First-principles data

| Crystal | Space group | Case | Method | Remark | Isotropic part of the ⁹³Nb hyperfine tensor [MHz] |
|---|---|---|---|---|---|
| monoclinic HfO2 | P21/c | Nb on Hf's site next to a vacancy of O, charge 0, spin 1/2, on the O site with 4 Hf at a mean 2.20 Å, about C1 symmetry, nucleus: Nb with 6 O at 2.04 to 2.24 Å, part of the defect and with the most spin | HSE06 hybrid DFT | transition-metal guests' couplings missed their lab check; much of the isotropic part may be the PAW potential's error; the PAW potential put a test molecule's isotropic part far off; the orbital term is left out, and may be large | -174 |